DFT results

When a neutral Te-on-Ca antisite (next to 6 Te) in Ca4Te3Se (Pm-3m) (32-atom cell, from the pure elements) is calculated with PBEsol, the formation energy is 5.65 eV.
When MgGe2O5 (Cmcm) is calculated with SevenNet-l3i5 (machine-learned potential), the volume is 11.1 Å³ per atom.
When a TiSi3C4(11-20) slab (P3m1) (film 6.3 angstroms in thickness) is calculated with PBEsol, the electron affinity is 3.88 eV.
When an aluminum nitride(110) slab (Fm-3m) (film 7.2 angstroms in thickness) is calculated with SCAN, the surface energy is 3.64 J/m².
When a 2D slab of TiTeSe is calculated with PBE (remark: doubtful), the work function is 4.70 eV.
We ran PBE on a Cu2TlSe2(100) slab (I4/mmm) (film 3.8 angstroms in thickness) (remark: doubtful: it includes the strain energy of another functional's geometry) and found that its surface energy is 0.39 J/m².
When Ga2AlAs3 (Cc) is calculated with GW (G0W0@PBEsol), the calculated band gap is 1.58 eV.
When an ordered NbAs0.5P0.5(100) slab (Imm2) (film 5.0 angstroms in thickness) is calculated with optB88-vdW, the density of states within about 0.2 eV of the Fermi level is 0.777 states/eV per atom.
When a lutetium trifluoride(0001) slab (P-3c1) (film 3.4 angstroms in thickness) is calculated with optB88-vdW, the ionization potential is 8.88 eV.
When a wurtzite boron nitride(10-10) slab (film 4.4 angstroms in thickness) is calculated with PET-OMat-S (machine-learned potential), the surface energy is -0.38 J/m².
When an Al6SbP2As3(10-10) slab (P31m) (film 12.0 angstroms in thickness) is calculated with PW91, the calculated smallest direct gap is 1.567 eV.
When Sc2AlN3 (P2/m) is calculated with WC, the calculated widest gap near the Fermi level is 0.362 eV and the calculated gap between filled and empty levels is 0.362 eV.
When Ca3MgCl8 (C2/m) is calculated with PBE+D3(BJ), the static dielectric constant is 5.5.
When an antifluorite diiridium phosphide(111) slab (film 16.1 angstroms in thickness) is calculated with PBE (remark: doubtful), the density of states within about 0.2 eV of the Fermi level is 0.326 states/eV per atom.
When a rhombohedral bismuth(0001) slab (film 19.2 angstroms in thickness) is calculated with PBE (remark: doubtful), the density of states within about 0.2 eV of the Fermi level is 0.132 states/eV per atom.
We ran PBEsol on Si2GeO6 (C222) and found that its mean electron effective mass is 0.54 electron masses.
We ran PBEsol on the (110) facet of sinoite (disilicon dinitride oxide) (film 9.4 angstroms in thickness) and found that its electron affinity is 3.09 eV.
We ran HSE06@PBE on a 2D slab of ordered Mg0.5Cd0.5Cl2 (C2/m) (thickness of 2 layers) and found that its electron affinity is 3.39 eV.
We ran PET-OMat-S (machine-learned potential) on InGaSc2Al2N6 (Cm) (remark: doubtful: the cell and its end members may not have kept one structure) and found that its energy of mixing from InGaAl4N6 and InGaSc4N6 in the Cm structure is 55.47 meV/atom.
When Ba4TiSn3O12 (Im-3m) is calculated with PBEsol, the mean electron effective mass is 0.29 electron masses.
When Co2Pd (P-3m1) is calculated with MACE-MPA-0 (machine-learned potential), the volume is 12.7 Å³ per atom.
When CsRbPdBrCl5 (Imm2) is calculated with LDA (remark: doubtful: it includes the strain energy of another functional's geometry), the formation energy is -1.49 eV per atom.
We ran PBEsol on a neutral Li interstitial in Y2ScAlO6 (P-6m2) (30-atom cell) and found that its largest shift of a host atom is 0.204 Å.
When Cu_Ni in MnFeNi2 (P4/mmm) (x_Cu = 25%) is calculated with r2SCAN, the density of states within about 0.4 eV of the Fermi level is 0.595 states/eV per atom, the spin polarisation near the Fermi level is -53.60 %, the net spin moment of the cell is 15.53 μB and the largest spin moment on one atom is 3.701 μB.